Computed values

At the GGA-PBEsol level, tetragonal Al2PtNi (No. 123) (remark: doubtful: the cell and its end members may not have kept one structure) shows a mixing enthalpy with respect to Pm-3m NiAl and Pm-3m PtAl of 9.667 meV per atom.